First-principles data

Calculations on Nb_Ge-doped rutile-type GeO2 (P42/mnm) at 6.25% Ge-site occupancy (2.2×10^21 cm^-3) (periodic array of neutral dopants, at the undoped r2SCAN lattice, no spin-orbit coupling) with r²SCAN (remark: not checked against measurements) yield a band centre of the majority-spin Nb d states in the conduction band above the VBM of 4.11 eV, a minimum energy of the spin-majority Nb d level in the CB, measured from the valence band maximum of 3.78 eV, an upper band edge of the majority-channel Nb d states in the conduction band relative to the VBM of 4.35 eV, an electron filling of the spin-majority Nb d-derived level in the conduction band of 0.0 % and a Nb-projected weight of the spin-majority Nb d states in the conduction band of 72 %.
Calculations on zinc substituting for aluminum near the interface of amorphous Al2O3 on amorphous InGaZn4O7 (5.1 Å into the amorphous Al2O3 from interface 2, at a site bonded to 5 O, Fermi level at the VBM of amorphous InGaZn4O7, against hcp Zn and fcc Al) with HISS (remark: one site in one model; includes a wider rearrangement of the stack; not converged with the cell's size; a hybrid's energy for a metal is a doubtful reference; not checked against measurements) yield a formation energy, charge state +1 of 3.43 eV.
With PBEsol ΔSCF on r2SCAN+rVV10 geometries, we obtain for a surface Ga atom (bonded to 4 O, and to N of the adsorbate; 1.0 Å below the adsorbate-free surface's top heavy atom) beside the adsorbed product of the step O-Zr(NMe2)3* + H2O → O-Zr(NMe2)2(OH)* + HNMe2 (earlier: Zr(NMe2)4 binds at O-H and loses NMe2 as HNMe2) on a-InGaZnO4 (6.9 OH/nm²) (coverage 0.86 per nm²) (remark: its lab check passed, but had no case like this; one small patch, and a learned potential made the glass; the surface is metastable, as it has a lower form; its calibration, in a metal, may not carry over; the product may have lower forms) a binding energy Eb of the gallium 2p3/2 level with respect to the vacuum level of the surface without adsorbates (calibrated to one measured line) of 1121.57 eV.
With HSE06 + transition-state theory with a kT/h prefactor, we obtain for near-interface V_N, Si3N4 on the polar faces of Al0.25Ga0.75N (3.4 Å into the amorphous Si3N4 from interface 1, the metal face, (0001), of Al0.25Ga0.75N against Si3N4, total charge +1, reaction: the N vacancy + H2 → 2 H on its cations) (remark: one path at one site in one model; not checked against measurements) a base-10 logarithm of the zero-point-corrected forward rate in s⁻¹ at 125 °C of 3.0, a base-10 logarithm of the zero-point-corrected forward rate in s⁻¹ at 400 °C of 7.3, a zero-point-corrected log10 of the reverse reaction rate in s⁻¹ at 125 °C of -7.8 and a zero-point-corrected log10 of the reverse reaction rate in s⁻¹ at 400 °C of 0.9.